Relaxed structures from a DFT study of P on C's site at the Si core of the basal 30° Shockley partial in SiC (P63mc)

They can include metastable forms and reference structures, such as a clean host or a free molecule. Learned potentials proposed many of the starting structures, and made any amorphous part.

The defect in the dipole's cell (C447PSi448, charge +1), relaxed in r2SCAN:
896
Lattice="19.1785 -20.1684 -0.681 18.2296 20.1684 0.7312 0 0 12.3107" pbc="T T T"
Si 11.868 0.265 0.047
Si 17.141 0.311 0.034
Si 20.81 -2.201 0.136
C 15.393 -0.33 0.089
Si 27.369 0.674 0.115
C 17.275 -17.955 0.189
Si 20.839 -17.332 0.193
C 20.889 -15.442 0.247
C 20.893 -5.355 0.243
Si 19.101 -4.729 0.231
C 19.047 -2.834 0.161
C 24.421 -2.808 0.191
Si 15.489 -2.218 0.195
Si 26.193 -2.151 0.205
C 15.555 -15.43 0.285
Si 19.117 -14.807 0.258
C 19.142 -12.912 0.29
C 24.502 -12.929 0.313
Si 15.588 -12.282 0.325
Si 20.927 -12.29 0.29
C 15.593 -10.4 0.325
C 20.932 -10.399 0.302
Si 17.37 -9.769 0.302
Si 22.713 -9.766 0.323
C 17.361 -7.878 0.285
C 22.704 -7.864 0.317
Si 15.582 -7.258 0.299
Si 20.916 -7.246 0.284
C 15.561 -5.374 0.273
Si 13.78 -4.754 0.313
Si 24.462 -4.706 0.281
C 13.74 -2.861 0.277
Si 10.249 -2.317 0.338
C 13.808 -12.896 0.366
C 10.257 -10.385 0.43
C 26.287 -10.408 0.383
Si 12.037 -9.768 0.377
Si 28.07 -9.779 0.449
C 12.033 -7.888 0.357
Si 10.252 -7.281 0.419
Si 26.279 -7.23 0.394
C 10.249 -5.411 0.422
C 26.27 -5.319 0.364
C 28.064 -7.864 0.474
Si 8.479 -4.783 0.496
C 8.486 -2.905 0.535
C 31.68 -5.365 0.592
Si 29.904 -4.742 0.555
C 29.942 -2.845 0.606
Si 4.999 -2.221 0.649
Si 8.667 0.247 0.591
C 3.22 -2.845 0.664
Si 31.756 -2.2 0.686
C 5.075 -0.328 0.747
Si 3.329 0.312 0.775
Si 35.432 0.323 0.834
C 31.907 -0.294 0.851
C 3.427 2.202 0.871
Si 7.052 2.786 0.937
C 8.848 2.114 0.989
C 30.216 2.29 1.045
Si 33.75 2.853 0.962
C 7.091 4.683 0.995
Si 5.304 5.336 0.963
Si 7.112 7.855 1.039
Si 30.233 0.428 1.064
Si 10.698 5.293 1.121
Si 32.024 5.387 1.071
C 10.69 7.208 1.122
Si 28.48 3.004 1.172
C 28.493 4.847 1.175
C 26.708 7.307 1.237
Si 12.473 7.848 1.205
Si 28.488 7.914 1.177
C 12.465 9.749 1.214
Si 24.925 10.403 1.23
C 24.928 12.283 1.224
Si 12.477 12.907 1.245
C 24.994 2.256 1.329
C 12.498 4.682 1.258
C 23.179 4.756 1.328
Si 16.076 5.348 1.329
Si 21.4 5.375 1.347
Si 26.706 5.436 1.25
C 16.053 7.244 1.284
C 21.383 7.266 1.312
Si 17.828 7.875 1.305
Si 23.151 7.903 1.288
C 17.818 9.765 1.292
C 23.149 9.78 1.268
Si 14.251 10.383 1.26
Si 19.597 10.399 1.293
C 14.256 12.285 1.279
C 19.604 12.292 1.299
Si 17.829 12.913 1.307
Si 23.158 12.91 1.27
C 17.853 14.804 1.337
C 23.174 14.792 1.3
Si 16.083 15.435 1.335
Si 21.411 15.431 1.336
C 14.34 2.189 1.424
C 19.704 2.216 1.433
Si 12.524 2.784 1.355
Si 17.915 2.837 1.43
Si 23.212 2.87 1.381
C 17.865 4.726 1.361
C 16.133 17.333 1.394
Si 17.927 17.963 1.413
C 23.311 -0.302 1.544
Si 19.799 0.32 1.54
Si 25.023 0.35 1.473
C 18.008 19.859 1.492
C 18.055 -0.322 1.578
Si 14.45 0.298 1.602
C 19.935 -17.959 1.717
Si 18.175 -17.325 1.736
C 16.391 -2.846 1.734
C 21.721 -2.827 1.699
Si 18.145 -2.21 1.688
Si 23.486 -2.188 1.696
C 12.662 -0.351 1.695
C 18.219 -15.437 1.791
Si 16.453 -14.799 1.823
Si 21.795 -14.815 1.795
C 21.819 -12.917 1.827
Si 18.255 -12.287 1.834
Si 23.607 -12.297 1.849
C 18.26 -10.4 1.839
Si 20.039 -9.768 1.838
C 14.694 -7.877 1.848
C 20.029 -7.872 1.825
Si 18.246 -7.252 1.817
C 18.223 -5.364 1.781
C 23.576 -5.339 1.822
Si 16.439 -4.738 1.794
Si 21.774 -4.722 1.777
C 27.2 -2.721 1.817
Si 12.827 -2.233 1.808
C 16.473 -12.909 1.854
Si 12.927 -12.265 1.916
C 12.929 -10.391 1.908
C 23.608 -10.4 1.868
Si 14.704 -9.766 1.867
Si 25.392 -9.768 1.913
C 25.384 -7.857 1.921
Si 12.913 -7.262 1.884
Si 23.593 -7.237 1.861
C 12.893 -5.377 1.868
Si 11.113 -4.756 1.945
Si 27.186 -4.667 1.903
Si 9.364 -9.769 1.978
C 9.362 -7.895 1.963
Si 7.589 -7.273 2.023
Si 28.962 -7.241 2.033
C 7.597 -5.399 2.046
C 11.066 -2.83 1.951
C 28.97 -5.334 2.051
Si 5.838 -4.749 2.105
Si 7.665 -2.259 2.117
Si 29.044 -2.166 2.136
Si 32.586 -4.73 2.157
C 5.876 -2.856 2.163
C 32.633 -2.828 2.221
Si 2.351 -2.209 2.213
C 7.827 -0.367 2.195
Si 34.438 -2.204 2.262
C 2.423 -0.314 2.291
Si 0.674 0.319 2.313
Si 6.027 0.287 2.276
C 34.539 -0.307 2.366
Si 32.796 0.334 2.415
Si 27.606 0.566 2.415
C 6.127 2.174 2.443
Si 4.347 2.819 2.428
C 29.254 -0.278 2.477
C 32.854 2.226 2.498
C 4.396 4.712 2.486
Si 9.781 2.725 2.619
Si 31.112 2.896 2.587
C 9.792 4.643 2.624
C 31.133 4.771 2.622
Si 8.002 5.306 2.558
C 8.008 7.218 2.583
C 27.618 2.385 2.731
Si 29.375 5.437 2.706
C 29.379 7.307 2.709
Si 9.793 7.843 2.651
C 9.787 9.75 2.678
Si 11.57 10.384 2.744
Si 25.843 2.93 2.841
C 25.826 4.798 2.806
Si 13.395 5.326 2.8
C 13.376 7.228 2.76
C 24.042 7.286 2.824
Si 15.155 7.863 2.811
Si 20.492 7.886 2.849
Si 25.816 7.911 2.782
C 15.145 9.756 2.806
C 20.486 9.771 2.831
C 25.815 9.782 2.762
Si 16.926 10.392 2.829
Si 22.261 10.405 2.812
C 11.569 12.294 2.769
C 16.933 12.29 2.841
C 22.267 12.292 2.812
Si 15.155 12.91 2.828
Si 20.496 12.915 2.839
C 11.607 2.135 2.897
C 22.352 2.23 2.939
C 15.191 4.712 2.869
C 20.526 4.737 2.898
Si 18.743 5.361 2.893
Si 24.05 5.403 2.851
C 18.721 7.255 2.851
C 15.18 14.805 2.858
C 20.517 14.802 2.869
Si 18.751 15.435 2.885
C 18.796 17.329 2.942
C 26.033 -0.251 3.015
C 17.037 2.206 2.979
Si 15.238 2.823 2.952
Si 20.571 2.849 2.959
C 15.401 -0.334 3.133
C 20.687 -0.313 3.101
Si 17.146 0.31 3.092
Si 22.426 0.335 3.062
C 19.045 -2.835 3.242
Si 20.806 -2.201 3.218
C 17.278 -17.954 3.266
Si 20.842 -17.332 3.268
C 20.891 -15.442 3.324
Si 19.119 -14.806 3.335
C 15.562 -5.374 3.347
C 20.892 -5.355 3.323
Si 19.1 -4.729 3.31
C 13.741 -2.866 3.334
C 24.441 -2.791 3.265
Si 15.489 -2.222 3.26
Si 26.225 -2.125 3.288
Si 11.791 0.255 3.296
C 15.559 -15.427 3.362
C 13.81 -12.893 3.444
C 19.142 -12.912 3.367
C 24.499 -12.926 3.39
Si 15.59 -12.28 3.401
Si 20.927 -12.29 3.367
C 15.594 -10.398 3.4
C 20.932 -10.399 3.379
Si 17.371 -9.769 3.379
Si 22.713 -9.767 3.401
C 12.033 -7.888 3.434
C 17.362 -7.877 3.361
C 22.703 -7.865 3.395
Si 15.582 -7.258 3.377
Si 20.915 -7.246 3.363
C 26.279 -5.304 3.433
Si 13.781 -4.756 3.385
Si 24.472 -4.696 3.356
C 10.256 -10.383 3.508
C 26.287 -10.409 3.461
Si 12.037 -9.767 3.453
Si 28.069 -9.777 3.527
Si 10.252 -7.283 3.487
Si 26.282 -7.22 3.467
C 10.247 -5.414 3.493
C 28.064 -7.864 3.552
Si 8.476 -4.789 3.585
Si 29.893 -4.708 3.621
C 8.474 -2.916 3.646
Si 10.228 -2.316 3.598
C 31.671 -5.354 3.669
C 3.221 -2.844 3.735
C 29.934 -2.804 3.68
Si 5.001 -2.221 3.718
Si 31.751 -2.19 3.767
C 5.085 -0.327 3.79
Si 3.334 0.312 3.832
Si 8.594 0.262 3.841
C 31.862 -0.29 3.926
Si 35.44 0.324 3.914
C 3.431 2.201 3.946
Si 30.106 0.363 4.02
Si 7.037 2.801 4.022
Si 33.754 2.855 4.039
Si 5.301 5.341 4.041
C 8.813 2.138 4.085
C 30.21 2.252 4.113
C 7.083 4.693 4.074
Si 7.111 7.855 4.117
C 10.218 -0.506 4.16
Si 28.479 2.945 4.248
Si 10.7 5.293 4.196
Si 32.028 5.392 4.151
C 10.691 7.208 4.199
C 12.503 4.687 4.33
C 28.489 4.814 4.254
Si 26.712 5.424 4.327
C 26.71 7.3 4.314
Si 12.473 7.848 4.282
Si 28.487 7.916 4.256
C 12.465 9.75 4.292
C 23.149 9.778 4.345
Si 14.249 10.385 4.338
Si 24.926 10.404 4.308
C 24.929 12.284 4.301
Si 12.472 12.916 4.322
Si 23.159 12.911 4.346
C 24.994 2.263 4.402
Si 12.537 2.795 4.426
C 17.864 4.725 4.439
C 23.181 4.756 4.405
Si 16.075 5.347 4.407
Si 21.402 5.375 4.424
C 16.052 7.244 4.362
C 21.384 7.266 4.389
Si 17.827 7.875 4.383
Si 23.152 7.9 4.365
C 17.818 9.764 4.37
Si 19.597 10.399 4.371
C 14.253 12.288 4.357
C 19.604 12.292 4.377
Si 17.829 12.913 4.385
C 17.854 14.803 4.415
C 23.174 14.793 4.373
Si 16.085 15.435 4.413
Si 21.411 15.431 4.411
Si 25.095 0.37 4.519
C 14.357 2.191 4.496
C 19.701 2.215 4.513
Si 17.912 2.835 4.509
Si 23.218 2.869 4.456
C 16.136 17.331 4.472
Si 17.928 17.963 4.491
C 23.352 -0.29 4.598
Si 19.788 0.32 4.622
C 18.013 19.858 4.572
C 18.036 -0.32 4.66
Si 14.535 0.297 4.664
C 19.94 -17.96 4.795
Si 18.178 -17.326 4.813
C 16.38 -2.842 4.813
C 21.729 -2.822 4.773
Si 18.138 -2.209 4.767
Si 23.497 -2.177 4.766
C 12.846 -0.366 4.752
C 18.221 -15.437 4.869
Si 16.455 -14.797 4.9
Si 21.792 -14.811 4.874
C 16.474 -12.907 4.932
C 21.818 -12.914 4.905
Si 18.255 -12.286 4.911
Si 23.607 -12.297 4.928
C 18.26 -10.399 4.917
C 23.609 -10.399 4.946
Si 14.708 -9.771 4.945
Si 20.038 -9.768 4.916
C 14.705 -7.89 4.925
C 20.028 -7.872 4.903
Si 18.244 -7.251 4.895
Si 23.594 -7.235 4.936
C 12.927 -5.416 4.946
C 18.22 -5.363 4.86
C 23.579 -5.338 4.894
Si 16.433 -4.736 4.872
Si 21.779 -4.719 4.853
C 27.195 -2.733 4.896
Si 12.872 -2.26 4.882
Si 12.927 -12.262 4.992
C 12.929 -10.389 4.985
Si 25.392 -9.766 4.989
C 9.364 -7.887 5.042
C 25.386 -7.852 4.995
Si 12.93 -7.282 4.962
Si 11.153 -4.835 5.019
Si 27.185 -4.665 4.979
C 11.166 -3.007 5.021
Si 9.365 -9.765 5.056
Si 7.588 -7.275 5.103
Si 28.963 -7.235 5.107
C 7.59 -5.404 5.126
C 28.971 -5.327 5.122
Si 5.829 -4.755 5.183
Si 32.586 -4.729 5.23
C 5.843 -2.869 5.242
Si 7.602 -2.251 5.199
Si 29.02 -2.151 5.21
C 32.64 -2.83 5.293
Si 2.358 -2.209 5.291
Si 34.44 -2.203 5.336
C 7.615 -0.358 5.295
C 2.444 -0.314 5.367
C 34.537 -0.306 5.433
Si 0.686 0.318 5.389
Si 5.93 0.303 5.367
C 29.155 -0.26 5.503
Si 32.789 0.335 5.46
C 6.102 2.188 5.524
Si 4.336 2.831 5.508
C 32.857 2.226 5.569
Si 31.109 2.879 5.639
C 4.389 4.719 5.564
Si 8.003 5.307 5.635
Si 9.8 2.738 5.687
C 9.797 4.651 5.701
C 31.133 4.763 5.692
C 8.008 7.218 5.661
Si 9.793 7.843 5.729
C 27.592 2.376 5.79
Si 29.377 5.432 5.771
C 13.374 7.226 5.838
C 29.38 7.304 5.783
C 9.787 9.749 5.754
C 25.816 9.782 5.839
Si 11.569 10.386 5.821
C 11.568 12.296 5.846
C 10.244 -0.515 5.9
Si 25.835 2.933 5.91
C 15.189 4.712 5.949
C 25.822 4.8 5.885
Si 13.393 5.323 5.88
Si 24.049 5.404 5.928
C 18.722 7.255 5.929
C 24.042 7.286 5.902
Si 15.154 7.862 5.888
Si 20.493 7.885 5.926
Si 25.817 7.909 5.858
C 15.144 9.756 5.883
C 20.486 9.771 5.909
Si 16.926 10.392 5.906
Si 22.262 10.404 5.889
C 16.932 12.289 5.918
C 22.269 12.293 5.889
Si 15.154 12.911 5.905
Si 20.497 12.915 5.916
C 15.18 14.804 5.935
C 20.519 14.802 5.946
C 11.638 2.154 5.956
C 22.358 2.23 6.015
Si 15.234 2.822 6.033
Si 20.574 2.848 6.035
C 20.528 4.736 5.975
Si 18.745 5.361 5.97
Si 18.753 15.435 5.963
C 18.801 17.33 6.02
C 25.944 -0.287 6.058
Si 22.449 0.335 6.123
Si 27.583 0.556 6.145
C 17.033 2.206 6.061
C 15.392 -0.33 6.245
C 20.702 -0.312 6.172
Si 11.868 0.265 6.203
Si 17.14 0.311 6.19
C 17.279 -17.954 6.341
Si 20.84 -17.332 6.348
C 19.048 -2.834 6.316
C 24.429 -2.803 6.343
Si 20.811 -2.2 6.292
C 15.559 -15.427 6.438
C 20.89 -15.442 6.403
Si 19.118 -14.806 6.414
C 19.142 -12.912 6.445
Si 20.927 -12.29 6.446
C 17.361 -7.877 6.44
Si 20.916 -7.246 6.439
C 15.561 -5.374 6.428
C 20.893 -5.355 6.398
Si 19.101 -4.729 6.386
Si 24.468 -4.701 6.433
C 13.74 -2.861 6.432
Si 15.488 -2.218 6.35
Si 26.202 -2.142 6.352
C 13.81 -12.891 6.519
C 24.501 -12.929 6.468
Si 15.59 -12.279 6.48
C 15.594 -10.398 6.481
C 20.932 -10.399 6.457
C 26.287 -10.409 6.537
Si 12.037 -9.768 6.533
Si 17.37 -9.768 6.457
Si 22.713 -9.766 6.478
C 12.033 -7.888 6.513
C 22.704 -7.864 6.471
Si 15.582 -7.258 6.455
Si 26.282 -7.221 6.544
C 26.278 -5.305 6.51
Si 13.78 -4.754 6.468
Si 10.249 -2.317 6.493
C 10.257 -10.386 6.585
Si 28.069 -9.778 6.602
C 28.064 -7.865 6.626
Si 10.252 -7.282 6.574
C 10.249 -5.411 6.578
C 31.674 -5.355 6.745
Si 8.479 -4.783 6.652
Si 29.896 -4.711 6.685
C 8.486 -2.905 6.691
C 29.943 -2.809 6.739
Si 8.667 0.247 6.747
C 3.22 -2.845 6.819
Si 5 -2.221 6.805
Si 31.759 -2.196 6.832
C 5.076 -0.328 6.903
Si 3.329 0.312 6.931
C 31.892 -0.297 6.975
Si 35.439 0.324 6.981
Si 30.157 0.35 7.015
C 3.428 2.202 7.027
C 8.848 2.114 7.144
Si 7.051 2.786 7.092
Si 33.755 2.855 7.108
C 7.09 4.683 7.15
Si 5.305 5.336 7.118
C 30.211 2.25 7.174
Si 32.028 5.394 7.219
Si 7.112 7.854 7.194
Si 28.485 2.977 7.304
C 28.494 4.83 7.325
Si 10.698 5.293 7.277
C 10.691 7.208 7.278
Si 28.488 7.912 7.332
C 12.498 4.682 7.414
Si 26.711 5.425 7.402
C 16.053 7.244 7.439
C 26.71 7.301 7.391
Si 12.473 7.848 7.36
Si 23.153 7.899 7.443
C 12.465 9.75 7.369
C 17.818 9.764 7.447
C 23.149 9.778 7.423
Si 14.249 10.385 7.415
Si 19.597 10.399 7.448
Si 24.926 10.403 7.385
C 14.254 12.288 7.434
C 24.928 12.282 7.38
Si 12.474 12.915 7.399
Si 23.158 12.91 7.426
C 24.999 2.25 7.481
Si 12.523 2.785 7.51
Si 23.22 2.866 7.534
C 17.865 4.726 7.516
C 23.183 4.753 7.483
Si 16.076 5.348 7.484
Si 21.403 5.374 7.502
C 21.384 7.265 7.467
Si 17.828 7.875 7.46
C 19.604 12.292 7.454
Si 17.829 12.913 7.462
C 17.854 14.804 7.492
C 23.174 14.792 7.456
Si 16.085 15.435 7.489
Si 21.411 15.431 7.491
C 16.135 17.332 7.548
Si 25.07 0.35 7.604
C 14.34 2.189 7.58
C 19.704 2.216 7.588
Si 17.915 2.837 7.585
Si 17.928 17.963 7.567
C 18.013 19.859 7.644
C 18.054 -0.322 7.733
C 23.34 -0.299 7.69
Si 19.799 0.32 7.694
Si 18.146 -2.21 7.843
Si 23.493 -2.185 7.846
Si 14.449 0.298 7.758
C 19.935 -17.959 7.873
Si 18.175 -17.326 7.891
C 18.219 -15.438 7.947
C 18.223 -5.364 7.937
Si 16.439 -4.738 7.949
Si 21.777 -4.721 7.931
C 16.391 -2.846 7.889
C 21.726 -2.824 7.853
C 12.661 -0.351 7.851
Si 16.453 -14.799 7.977
Si 21.795 -14.816 7.951
C 16.473 -12.909 8.01
C 21.819 -12.917 7.982
Si 18.255 -12.287 7.989
Si 23.607 -12.297 8.004
C 18.26 -10.4 7.995
C 23.608 -10.4 8.023
Si 14.703 -9.766 8.023
Si 20.039 -9.768 7.993
C 14.694 -7.878 8.003
C 20.029 -7.872 7.98
Si 12.913 -7.262 8.04
Si 18.246 -7.252 7.972
Si 23.594 -7.237 8.014
C 12.893 -5.377 8.024
C 23.577 -5.339 7.973
C 27.208 -2.727 7.97
Si 12.827 -2.233 7.964
Si 12.926 -12.266 8.07
C 12.928 -10.392 8.063
Si 9.364 -9.769 8.132
Si 25.392 -9.769 8.065
C 9.362 -7.895 8.119
C 25.384 -7.858 8.07
Si 11.113 -4.756 8.1
Si 27.188 -4.67 8.054
C 11.066 -2.831 8.107
Si 7.589 -7.273 8.179
Si 28.963 -7.243 8.179
C 7.597 -5.399 8.201
C 28.972 -5.338 8.189
Si 5.838 -4.749 8.26
Si 32.586 -4.732 8.305
C 5.876 -2.856 8.318
Si 7.665 -2.259 8.272
Si 29.055 -2.175 8.27
C 32.636 -2.83 8.371
Si 2.35 -2.209 8.369
Si 34.44 -2.204 8.413
C 7.827 -0.367 8.35
C 2.423 -0.314 8.447
Si 6.027 0.287 8.432
C 29.294 -0.297 8.54
C 34.544 -0.307 8.507
Si 0.674 0.319 8.468
Si 32.804 0.335 8.523
Si 27.637 0.546 8.505
C 6.127 2.174 8.599
C 32.857 2.227 8.641
Si 4.347 2.819 8.583
C 4.396 4.712 8.641
Si 31.117 2.904 8.695
Si 8.002 5.306 8.713
C 8.008 7.218 8.738
Si 9.781 2.725 8.774
C 9.792 4.643 8.78
C 31.135 4.775 8.762
Si 9.793 7.843 8.806
C 9.787 9.75 8.832
C 27.625 2.363 8.871
Si 29.373 5.43 8.853
C 13.376 7.228 8.914
C 29.378 7.303 8.863
Si 25.817 7.909 8.936
C 25.815 9.78 8.916
Si 11.57 10.384 8.898
C 11.57 12.293 8.923
Si 25.851 2.92 8.988
C 15.191 4.712 9.024
C 25.83 4.792 8.96
Si 13.395 5.326 8.955
Si 18.744 5.361 9.047
Si 24.053 5.4 9.005
C 18.721 7.255 9.006
C 24.044 7.283 8.98
Si 15.155 7.863 8.965
Si 20.492 7.885 9.003
C 15.145 9.756 8.96
C 20.486 9.771 8.986
Si 16.926 10.392 8.983
Si 22.261 10.405 8.966
C 16.933 12.289 8.996
C 22.267 12.292 8.967
Si 15.155 12.91 8.983
Si 20.496 12.915 8.994
C 15.181 14.805 9.012
C 20.517 14.802 9.024
Si 18.751 15.435 9.041
C 11.607 2.135 9.052
C 17.037 2.206 9.134
C 22.354 2.229 9.092
Si 15.238 2.823 9.107
Si 20.572 2.848 9.112
C 20.526 4.736 9.052
C 18.796 17.329 9.098
C 26.06 -0.256 9.164
Si 17.146 0.31 9.246
Si 22.433 0.334 9.204
C 15.401 -0.334 9.289
C 20.691 -0.313 9.251
C 17.275 -17.955 9.421
Si 20.841 -17.333 9.424
C 19.046 -2.834 9.397
C 24.442 -2.795 9.417
Si 15.489 -2.222 9.415
Si 20.808 -2.2 9.37
Si 26.224 -2.134 9.43
C 15.556 -15.43 9.516
C 20.89 -15.442 9.48
Si 19.118 -14.807 9.491
C 19.142 -12.913 9.523
C 24.499 -12.926 9.545
Si 20.927 -12.29 9.523
C 20.932 -10.399 9.535
Si 17.37 -9.769 9.534
C 17.362 -7.878 9.516
C 22.704 -7.866 9.549
Si 15.582 -7.258 9.532
Si 20.916 -7.247 9.517
C 15.562 -5.374 9.503
C 20.893 -5.355 9.477
Si 13.782 -4.756 9.54
Si 19.101 -4.729 9.465
Si 24.47 -4.701 9.508
C 13.741 -2.866 9.489
Si 11.791 0.255 9.451
C 13.809 -12.895 9.598
Si 15.589 -12.281 9.556
C 15.593 -10.4 9.555
C 26.287 -10.409 9.615
Si 12.037 -9.768 9.609
Si 22.713 -9.767 9.555
C 12.033 -7.889 9.59
Si 10.252 -7.283 9.642
Si 26.279 -7.232 9.616
C 10.247 -5.414 9.648
C 26.273 -5.322 9.578
C 10.257 -10.384 9.663
Si 28.07 -9.779 9.681
C 28.065 -7.865 9.704
Si 8.476 -4.789 9.74
Si 29.902 -4.751 9.749
C 31.68 -5.367 9.822
C 8.474 -2.916 9.802
C 29.947 -2.858 9.801
Si 10.228 -2.316 9.754
C 3.221 -2.844 9.891
Si 5.001 -2.221 9.874
Si 31.757 -2.201 9.913
C 5.084 -0.327 9.946
Si 30.237 0.442 9.942
Si 3.333 0.312 9.988
Si 8.594 0.262 9.996
C 31.911 -0.297 10.056
Si 35.434 0.323 10.066
C 3.43 2.201 10.102
C 8.813 2.138 10.241
C 30.229 2.286 10.238
Si 7.037 2.801 10.177
Si 33.751 2.853 10.188
C 7.083 4.693 10.229
Si 5.301 5.341 10.196
C 10.218 -0.506 10.316
Si 32.026 5.388 10.301
Si 7.111 7.854 10.272
Si 28.475 2.938 10.387
C 28.488 4.808 10.407
Si 10.7 5.293 10.351
C 10.691 7.208 10.354
Si 12.474 7.847 10.437
Si 28.487 7.915 10.409
C 12.466 9.749 10.447
C 12.503 4.687 10.485
Si 26.711 5.426 10.478
C 16.052 7.243 10.517
C 21.383 7.266 10.544
C 26.71 7.301 10.469
Si 17.827 7.875 10.538
Si 23.151 7.902 10.519
C 17.818 9.764 10.525
C 23.149 9.779 10.5
Si 14.251 10.383 10.493
Si 19.597 10.399 10.526
Si 24.926 10.404 10.462
C 14.257 12.284 10.512
C 19.604 12.292 10.533
C 24.929 12.284 10.456
Si 12.477 12.906 10.476
Si 17.829 12.913 10.54
Si 23.158 12.911 10.501
C 23.174 14.793 10.529
C 24.996 2.266 10.556
Si 12.537 2.795 10.581
Si 23.216 2.87 10.608
C 17.864 4.724 10.594
C 23.18 4.756 10.56
Si 16.075 5.347 10.562
Si 21.401 5.376 10.578
C 17.853 14.804 10.57
Si 16.084 15.435 10.567
Si 21.411 15.432 10.566
C 16.133 17.333 10.627
Si 17.927 17.963 10.646
C 23.346 -0.293 10.742
Si 25.084 0.371 10.656
C 14.357 2.191 10.651
C 19.702 2.215 10.666
Si 17.912 2.835 10.664
C 18.008 19.859 10.727
C 18.037 -0.32 10.813
Si 14.535 0.297 10.819
Si 19.79 0.319 10.773
C 21.728 -2.823 10.928
Si 18.139 -2.209 10.922
Si 23.496 -2.179 10.918
C 12.846 -0.366 10.907
C 19.937 -17.96 10.95
Si 18.174 -17.327 10.969
C 18.218 -15.438 11.025
Si 21.792 -14.812 11.029
Si 18.245 -7.252 11.05
C 18.22 -5.364 11.015
C 23.579 -5.34 11.049
Si 16.434 -4.736 11.027
Si 21.778 -4.72 11.008
C 16.38 -2.842 10.968
Si 12.872 -2.26 11.038
Si 16.452 -14.8 11.056
C 16.472 -12.909 11.088
C 21.817 -12.915 11.06
Si 12.926 -12.265 11.148
Si 18.254 -12.287 11.067
Si 23.606 -12.297 11.083
C 12.929 -10.391 11.141
C 18.259 -10.4 11.073
C 23.609 -10.4 11.101
Si 14.708 -9.772 11.1
Si 20.038 -9.768 11.071
Si 25.392 -9.768 11.145
C 14.705 -7.891 11.08
C 20.028 -7.872 11.058
Si 12.93 -7.282 11.117
Si 23.594 -7.237 11.091
C 12.927 -5.416 11.101
Si 27.155 -4.712 11.133
C 27.154 -2.795 11.05
Si 9.365 -9.765 11.211
C 9.364 -7.887 11.197
C 25.386 -7.856 11.15
Si 11.153 -4.836 11.174
C 11.167 -3.007 11.176
Si 7.588 -7.275 11.258
Si 28.964 -7.244 11.263
C 7.589 -5.404 11.281
C 28.97 -5.33 11.276
Si 5.829 -4.755 11.339
Si 28.992 -2.435 11.329
Si 32.584 -4.733 11.386
C 5.843 -2.869 11.397
Si 7.602 -2.251 11.354
Si 2.357 -2.209 11.446
C 32.634 -2.827 11.451
Si 34.439 -2.202 11.492
C 7.615 -0.358 11.45
C 2.441 -0.314 11.523
Si 0.681 0.318 11.546
Si 5.93 0.303 11.523
P 29.101 -0.28 11.617
C 34.532 -0.305 11.592
Si 32.789 0.34 11.624
C 6.102 2.188 11.679
C 32.855 2.225 11.726
Si 4.336 2.831 11.663
C 4.389 4.72 11.719
Si 9.8 2.738 11.842
Si 31.115 2.883 11.792
C 31.131 4.762 11.847
Si 8.003 5.307 11.79
C 8.008 7.218 11.816
C 9.797 4.651 11.857
Si 29.374 5.433 11.924
C 29.379 7.304 11.937
Si 9.793 7.842 11.884
C 9.787 9.749 11.91
C 27.574 2.429 11.962
C 25.812 4.822 12.041
Si 13.393 5.323 12.036
C 13.374 7.226 11.994
Si 15.154 7.861 12.044
Si 25.816 7.912 12.013
C 15.145 9.755 12.039
C 25.816 9.784 11.994
Si 11.57 10.383 11.976
Si 22.262 10.405 12.044
C 11.57 12.292 12.001
C 22.269 12.293 12.045
C 10.244 -0.515 12.055
C 11.638 2.154 12.112
Si 25.809 2.969 12.065
C 15.189 4.712 12.104
C 20.527 4.736 12.13
Si 18.744 5.361 12.125
Si 24.04 5.415 12.083
C 18.721 7.255 12.084
C 24.038 7.293 12.058
Si 20.493 7.886 12.081
C 20.486 9.771 12.064
Si 16.926 10.391 12.061
C 16.933 12.289 12.074
Si 15.155 12.909 12.061
Si 20.496 12.916 12.072
C 15.179 14.805 12.091
C 20.518 14.803 12.102
Si 18.752 15.436 12.118
C 25.86 -0.296 12.228
C 17.034 2.206 12.216
C 22.358 2.23 12.17
Si 15.234 2.822 12.188
Si 20.573 2.848 12.19
C 18.799 17.331 12.175
C 20.699 -0.313 12.325
Si 22.443 0.335 12.275
